{"formula": "HfV3C4 (hafnium vanadium carbide)", "sg": "R-3m", "xc": "vdW-DF3-opt1", "density of states within about 0.2 eV of the Fermi level [states/eV per atom]": 0.495}
{"formula": "4H-SiC", "sg": "P6_3mc", "case": "Cd on the Si site (site 2 of 2), 1 in every 16 substituted", "xc": "DD-r2SCANH", "remark": "doubtful", "net spin moment of the cell [μB]": 0.500, "largest spin moment on one atom [μB]": 0.093}
{"formula": "Lu2Sc2InN5 (lutetium scandium indium nitride)", "sg": "C2", "xc": "PBEsol", "volume [Å³/atom]": 12}
{"formula": "rock-salt ScP", "experiment": "band gap = 1.1 eV", "xc": "M06-SX", "theoretical band gap [eV]": 0.0}
{"formula": "Nb-Ir compound NbIr", "sg": "P2_1/m", "experiment": "NbIr (L1_0, P4/mmm): density = 15.2 g/cm³", "xc": "PBEsol", "lattice constant a [Å]": 2.820, "lattice constant b [Å]": 4.575, "lattice constant c [Å]": 4.898, "density [g/cm³]": 15.04, "mean distance to the nearest neighbour [Å]": 2.635, "β of the conventional cell [°]": 95.07}
{"formula": "Ge4Zn2O4Br3Cl", "sg": "P1", "xc": "rev-vdW-DF2", "mean electron effective mass [m_e]": 0.46}
{"formula": "Sr-Mg-Ga compound SrMg6Ga2", "sg": "P4/mmm", "case": "Al on the Mg site (site 1 of 3), 1 in every 24 substituted", "xc": "PET-MAD-S 1.6 (machine-learned potential)", "substitution energy [eV]": 0.0}
{"formula": "Ga2AlAsSe3", "sg": "Cm", "case": "Hg on the Al site, 1 in every 6 substituted", "xc": "r2SCAN", "remark": "doubtful: the run may have ended in a false, metastable or unconverged electronic or spin state", "largest spin moment on one atom [μB]": 0.125}
{"formula": "Sr-Pt-Zn compound SrPtZn", "sg": "P-62m", "xc": "r2SCAN", "lattice constant a [Å]": 7.333, "lattice constant c [Å]": 4.228, "density [g/cm³]": 8.809, "mean distance to the nearest neighbour [Å]": 2.864, "shortest distance between two atoms [Å]": 2.709}
{"formula": "Mg8LaSb6 (magnesium lanthanum antimonide)", "sg": "R-3", "xc": "PBEsol", "elastic constant C33 [GPa]": 70.07, "elastic constant C44 [GPa]": 25.08, "Poisson's ratio (Hill average)": 0.307, "longitudinal speed of sound in a polycrystal [km/s]": 4.025, "transverse speed of sound in a polycrystal [km/s]": 2.123, "elastic Debye temperature [K]": 235.8}
{"formula": "Cu2GeS3", "sg": "Cmc2_1", "case": "In on the Ge site, 1 in every 6 substituted", "xc": "r2SCAN+D3(BJ)", "remark": "doubtful: it includes the strain energy of another functional's geometry", "substitution energy [eV]": -0.6}
{"formula": "Nb-Rh-Co compound Nb2RhCo", "sg": "P4/mmm", "case": "neutral Nb monovacancy, calculated in a cell of 32 atoms", "xc": "r2SCAN", "mean outward shift of the defect site's first shell of neighbours [Å]": -0.117, "largest shift of a host atom [Å]": 0.364}
{"formula": "Pt16BiSb (platinum bismuth antimonide)", "sg": "C2/m", "xc": "AM05", "remark": "doubtful: it includes the strain energy of another functional's geometry", "formation energy [eV/atom]": 0.0}
{"formula": "LaInPo2", "sg": "Amm2", "case": "(110) surface, 9.7 Å film", "xc": "r2SCAN", "electron affinity [eV]": 3.2}
{"formula": "RbGeVCl6", "sg": "P312", "case": "(11-20) surface, 6.5 Å film", "xc": "HSE06", "remark": "doubtful: it includes the strain energy of another functional's geometry", "surface energy [J/m2]": 0.0}
{"formula": "Ca3Ir4Si4 (calcium iridium silicide)", "sg": "I-42m", "case": "Co on the Ir site, 1 in every 12 substituted", "xc": "HSE12", "density of states within about 0.4 eV of the Fermi level [states/eV per atom]": 0.330}
{"formula": "GeBiTe3", "sg": "P21/m", "case": "sheet, 1 layer", "xc": "rVV10", "work function [eV]": 5.2}
{"formula": "ZrTiAu6", "sg": "C2/m", "case": "neutral Zr vacancy, 32-atom cell", "xc": "HSE06", "density of states within about 0.4 eV of the Fermi level [states/eV per atom]": 0.462}
{"formula": "ordered Hf0.25Zr0.75Zn2", "sg": "P3m1", "xc": "r2SCAN+SOC", "density of states within about 0.4 eV of the Fermi level [states/eV per atom]": 0.914}
{"formula": "Sr2Fe2OSe2F2", "sg": "I4/mmm", "xc": "HSE06", "largest spin moment on one atom [μB]": 3.461}
{"formula": "ordered WSe0.5Te1.5", "sg": "P2_1/m", "case": "two-dimensional structure, 2 monolayers", "xc": "revTPSS", "ionization energy [eV]": 4.6}
{"formula": "kotulskite (PdTe)", "case": "Li on the Pd site, 1 in every 16 substituted", "xc": "HSE06", "substitution energy [eV]": -0.7}
{"formula": "brownmillerite Ca2Al2O5", "case": "As on the O site (site 1 of 3), doped with 10% arsenic", "xc": "TASK", "net spin moment of the cell [μB]": 1, "largest spin moment on one atom [μB]": 0.359}
{"formula": "Ca2Zn2As3", "sg": "P-1", "case": "In substituting for Zn (site 1 of 2), 1 in 8", "xc": "BLYP", "theoretical gap between filled and empty levels [eV]": 0.000}
{"formula": "Y3NbRu4", "sg": "P4/mmm", "case": "(110) surface, 9.3 Å film", "xc": "HSE06", "theoretical band gap [eV]": 0.0}
{"formula": "Ti-V-W compound TiVW", "sg": "P4/nmm", "xc": "PBEsol", "remark": "without LO-TO splitting", "highest zone-center phonon frequency [cm-1]": 279}
{"formula": "Ge2Si7C", "sg": "R3m", "case": "(11-20) surface, 7.5 Å film", "xc": "vdW-DF", "remark": "doubtful: it includes the strain energy of another functional's geometry", "surface energy [J/m2]": 1.0}
{"formula": "Co-Au-Al compound CoAu3Al6", "sg": "P3m1", "case": "(11-20) slab, 6.3 Å slab", "xc": "HSE06", "theoretical band gap [eV]": 0.0}
{"formula": "Cr2InSe4 (chromium indium selenide)", "sg": "I4_1/amd", "case": "Cd on the In site, 1 in every 4 substituted", "xc": "LDA", "density of states within about 0.4 eV of the Fermi level [states/eV per atom]": 0.309, "spin polarisation near the Fermi level [%]": 40.64, "net spin moment of the cell [μB]": 25.5, "largest spin moment on one atom [μB]": 3.420}
{"formula": "Ba2TaN3 (barium tantalum nitride)", "sg": "C2/c", "xc": "PBEsol", "volume [Å³/atom]": 20}
{"formula": "Ti2Cr2CN3", "sg": "R-3m", "xc": "MACE-MPA-0 (machine-learned potential)", "volume [Å³/atom]": 9}
{"formula": "MoSi7C8", "sg": "I-4m2", "xc": "HISS", "density of states within about 0.4 eV of the Fermi level [states/eV per atom]": 0.002, "largest spin moment on one atom [μB]": 1.207}